Calculated properties

Crystal & Space group & Functional & Result \\
\hline
InP2S6 & R3 & r2SCAN+rVV10 & elastic constant C$_{15}$ 2.4 GPa \\
triclinic C$_{30}$H$_{40}$Br$_2$O$_2$S$_2$ & P-1 & r2SCAN+rVV10 shifted to the HSE06 gap & photon energy hν at the 1 per micron onset of direct absorption 4.36 eV; calculated energy difference ΔE (absorption onset minus band gap) 0.39 eV; photon energy hν at the 10 per micron onset of direct absorption 4.43 eV; direct-transition absorption coefficient α(589 nm) 0.00 per μm; ideal solar cell efficiency for a 0.5 μm thick absorber with direct absorption only 0.0 % \\
NaGdW2O8 & I-4 & r²SCAN & electron band mass 2.40 mₑ \\
orthorhombic YBi$_2$TaO$_8$ & Cmmm & r²SCAN & interband contribution to ε$_2$ at 3 eV 2.5; interband contribution to ε$_2$ at 5 eV 1.9 \\
trigonal Hf$_2$CoCu$_3$Al$_2$ & P3m1 & r²SCAN & compression modulus 144 GPa \\
tetragonal Ta$_4$Pt$_5$Ge$_5$ & I-4 & r2SCAN shifted to the HSE06 gap & refractive index extrapolated to infinite wavelength 3.98; optical dielectric constant 15.9; n(589 nm) 5.17; birefringence Δn at long wavelengths 0.004; double refraction for 589 nm light 0.058; photon energy hν at the 1 per micron onset of direct absorption 2.11 eV \\
monoclinic HfZr$_6$Rh$_2$ & C2/m & r²SCAN & mean atoms-in-molecules (AIM) basin volume for Hf 18.1 Å^3; mean atoms-in-molecules (AIM) basin volume for Zr 19.1 Å^3; mean atoms-in-molecules (AIM) basin volume for Rh 25.3 Å^3 \\
orthorhombic Sc$_4$AuS$_2$ & Cmcm & r²SCAN & electric field gradient V$_{zz}$ at S 0.41 ×10²¹ V/m²; EFG asymmetry parameter η at the S site 0.44; modulus of the sulfur nuclear quadrupole coupling e²Qq/h 0.685 MHz; highest ν$_{NQR}$(S) 0.354 MHz \\